Simulation summary

## La3CrAl3Ge2 (space group P-62m), (10-10) surface, 18.6 Å film
DFT-PBEsol results
WF: 2.81 eV

## Na$_{3}$Ba$_{3}$As$_{2}$Bi, (10-10) slab, ≈7-Å-thick layer, indices in the ordered crystal's lattice basis
DFT-HSE06 results
valence band maximum below the vacuum level: 2.38 eV